Simulation summary

At the r2SCAN+SOC level, the (110) face of ScAgZn2 in F-43m (4.5 Å thick) shows a work function Φ of 4.07 eV.
According to HSE06, the (110) surface of Mg5AgSn4 in P4/mmm (7.0 Å film) has a work function Φ of 4.09 eV.
According to r²SCAN, the (100) surface of LaCuAuGe2 in I-4m2 (4.3 Å film) has a work function Φ of 4.05 eV.
According to HSEsol, the (11-20) face of LaNi2Ga in R-3m (12.4 Å thick) has a work function Φ of 3.53 eV.
At the r²SCAN level, the (100) face of Y2Pd2In in P4/mbm (15.3 Å thick) shows a work function Φ of 3.24 eV.
At the GGA-PBEsol level, a (110) film of Zr2FeIn (about 9 Å thick (on the ordered crystal's own axes)) shows a work function Φ of 4.11 eV.
According to MVS, the (110) surface of TiRuCoAl in F-43m (10.4 Å film) has a work function Φ of 4.43 eV.
According to LDA, the (100) face of BaPd2Ag4 in I4/mmm (3.5 Å thick) has a work function Φ of 4.68 eV.
At the r²SCAN level, a (10-10) film of Ti4Ir3 (about 13 Å thick, with Hf for the outermost Ti) shows a work function Φ of 3.51 eV.
At the HSE03 level, the (10-10) face of Pd6Cu2Ge in P-62m (18.8 Å thick) shows a work function Φ of 4.66 eV.
According to SG4, the (11-20) surface of Mg4IrPtAl2 in P-6m2 (6.5 Å film) has a work function Φ of 4.00 eV.
According to r²SCAN, the (100) face of BaScSn in P4/nmm (5.0 Å thick) has a work function Φ of 2.64 eV.
According to HSE06, the (001) face of AuAsTe in C2/m (11.8 Å thick) has a work function Φ of 4.82 eV.
At the HSE06 level, the (010) surface of Ru3Ga2Al in Cmmm (12.7 Å film) shows a work function Φ of 4.68 eV.
At the GGA-PBEsol level, the (110) face of CsCl-type USb (7.8 Å thick) shows a work function Φ of 3.78 eV.
According to r2SCAN+SOC, the (101) surface of WMo4Si3 in I4/mcm (4.4 Å film) has a work function Φ of 4.51 eV.
At the GGA-PBEsol level, the (11-20) face of Hf3NbAl2C2 in P3m1 (8.0 Å thick) shows a work function Φ of 3.30 eV.
According to GGA-PBEsol, the (11-20) face of TaTiSi2 in R-3m (7.1 Å thick) has a work function Φ of 4.58 eV.
According to TM, the (001) face of Ba2IrO4 in I4/mmm (6.6 Å thick) has a work function Φ of 2.10 eV.
According to HSE12, the (10-10) face of FeAl6Ge2 in P-62m (11.7 Å thick) has a work function Φ of 3.87 eV.
According to r²SCAN, a (10-10) film of La3CoAl3Si2 (about 12 Å thick (on the ordered crystal's own axes)) has a work function Φ of 2.61 eV.
At the HSE06 level, the (100) face of Pd5Au2Sb in I4/mmm (4.1 Å thick) shows a work function Φ of 4.85 eV.
According to GGA-PBEsol, the (100) face of Zr5Ru in C2/m (10.2 Å thick) has a work function Φ of 3.51 eV.
At the r²SCAN level, the (0001) face of Cr3Fe in R-3m (4.0 Å thick) (remark: doubtful) shows a work function Φ of 3.49 eV.